YInTe2Cl2, sheet, +4.8% biaxial strain in its plane by PBEsol => effective mass of electrons 0.57 m0
tetragonal Al2BiLaO6 [P42/mcm], -2% biaxial strain in the (001) plane by r2SCAN => effective mass of electrons 0.45 m0
rhombohedral BFO [R3c], at 5 GPa by PBE (remark: doubtful) => effective mass of electrons 5.03 m0
trigonal MgO4Zn3 [P3m1], +1.6% biaxial strain in the (0001) plane by PBEsol+D3 => effective mass of electrons 0.21 m0
tetragonal Ca2NbO6Sc [P4/mmm] by PBEsol (remark: doubtful) => effective mass of electrons 0.41 m0
Mo4S3Se4Te [Cm], -0.8% uniaxial strain along [010] by GFN1-xTB (tight binding) => effective mass of electrons 0.80 m0
trigonal MgTe2Zn [P3m1], -2.4% biaxial strain in the (0001) plane by LDA => effective mass of electrons 0.12 m0
tetragonal HIKNa [P4mm] by PBE => effective mass of electrons 0.41 m0